Computed values

Na2Ba4W2O11 [Amm2]; r²SCAN; heat of formation: -2.77 eV per atom
TiSiO4 [F-43m]; HSE06; calculated smallest direct gap: 6.10 eV